DFT results

compound  symmetry  case  theory  remark  result  experiment
Cu2 Li1 O4 Y1  I4/mmm  -  r2SCAN+U  -  theoretical E_gap 0.92 eV  -
Cu3 Li2 O4  C2/m  -  r2SCAN+U  -  site magnetic moment (max.) 0.65 Bohr magnetons; saturation magnetization 0.00 T; FM stabilisation energy against the most favourable competing order -23 meV per magnetic atom  -
Mg7 Mo2 O10  C2  -  r2SCAN+U  -  theoretical density 4.43 g/cm^3; signed distance to the hull of all other phases (positive above) 117 meV atom⁻¹  -
Ni1 S5 Si2  Pnma  -  PET-OMat, harmonic, on a structure that the potential relaxed and DFT didn't  -  wavenumber of the lowest-lying q = 0 optical phonon computed with an ML potential (negative for an unstable mode) 3 cm^-1; ML-potential frequency of the top Gamma-point phonon excluding the LO shift 610 cm^-1; lowest vibrational wavenumber among modes that double the unit cell (machine-learned force field, negative when imaginary) 0 cm^-1; phonon ω_max (MLIP) 610 cm^-1  -
N5 Sc4 Y1  I4/m  -  r²SCAN  -  theoretical density 4.66 g/cm^3; signed distance to the hull of all other phases (positive above) 49 meV atom⁻¹; cohesion energy 6.50 eV per atom  -
NiZnAsBr  Pmmn  -  r2SCAN+rVV10  -  E_f -0.44 eV per atom  -
CsCl-type TiRe  -  (110)-oriented surface  r²SCAN  -  specific surface energy 2.92 J m⁻²  -
Cu8Bi  P-1  -  r²SCAN  -  volume 14.2 Å^3/atom  -
Cr1 Pd1 Te2  P-3m1  -  r²SCAN  -  theoretical density 7.78 g/cm^3; signed distance to the hull of all other phases (positive above) 91 meV atom⁻¹; cohesion energy 3.38 eV per atom; density of states at the Fermi level 0.48 per eV per atom  -
Fe3 Pt1  P4/mbm  -  r²SCAN  -  G-modulus 33 GPa; E 94 GPa  -
Nb2 Si1  I4/mcm  spin-paired calculation  r²SCAN  -  E_f -0.63 eV per atom  -
Fe1 Pd1 Pt1  I4mm  -  r²SCAN  -  E_f -0.25 eV per atom  -
La1 Mn1 O5 Si1  C2/c  -  r²SCAN  -  bulk modulus 144 GPa  -
NaAlGe3O8  R-3m  (02-21) surface  r²SCAN  may be polar  specific surface energy 1.08 J m⁻²  -
In1 Sb1 Se1  Pm  -  r2SCAN+rVV10  -  magnetization M 0.00 μ_B/atom  -
K1 S6 Sb3  C2/c  -  r²SCAN  -  theoretical density 3.52 g/cm^3; cohesion energy 3.10 eV per atom  -
Ag1 Ga2 Pd1  C2/m  -  r²SCAN  -  theoretical density 8.92 g/cm^3; signed distance to the hull of all other phases (positive above) 23 meV atom⁻¹; cohesion energy 3.48 eV per atom; density of states at the Fermi level 0.28 per eV per atom  -
Fe1 Ga1  P4/mmm  -  r²SCAN  -  E_f -0.03 eV per atom  -
Ga1 Ni1 S4 Sb1  Pbca  -  r2SCAN+rVV10  -  theoretical density 4.65 g/cm^3; signed distance to the hull of all other phases (positive above) 46 meV atom⁻¹; cohesion energy 3.81 eV per atom  -
Cu2 O5 Y2  Pna21  -  r2SCAN+U  the magnetic order is undecided  site magnetic moment (max.) 0.67 Bohr magnetons; saturation magnetization 0.00 T; FM stabilisation energy against the most favourable competing order 0.0 meV per magnetic atom  -
Cr3 O8 Re1  P-3m1  -  r²SCAN  -  bulk modulus 185 GPa  -
C3 F18 Li1 P1  P-1  -  r2SCAN+rVV10  -  theoretical E_gap 8.95 eV  -
Bi1 Cu1 Sb2  P-3  -  r2SCAN+rVV10  -  E_f 0.08 eV per atom  -
Al1 In1 S1 Te1  P3m1  -  HSE06  -  theoretical E_gap 0.00 eV  -
Ba1 S6 Sb2 Sn1  C2/c  -  r²SCAN  -  theoretical density 3.87 g/cm^3; cohesion energy 3.58 eV per atom  -
F5 Ge1 I1 Sc1  Cm  -  r2SCAN+rVV10  -  E_f -2.90 eV per atom  -
Rh2O3(II)-type Fe2O3  Pbcn  (100)-oriented surface  r²SCAN  -  specific surface energy 1.05 J m⁻²  Fe2O3 (R-3c): mean surface energy 1.35 J/m² (300 K)
La1 Nb1 Sn2  Cmcm  -  r²SCAN  -  volume 26.8 Å^3/atom  -
Ag2 Ca1 S4 W1  P-1  -  r²SCAN  -  theoretical E_gap 1.24 eV  -
Hf1 In1 Te5 Y1  P21/m  -  r2SCAN+rVV10  -  magnetization M 0.00 μ_B/atom  -
Cl1 O6 Ru1 Y1  P1  -  r2SCAN+rVV10  -  volume 16.8 Å^3/atom  -
Fe2ScMoO6  R3  -  r2SCAN+U  -  bulk modulus 205 GPa  -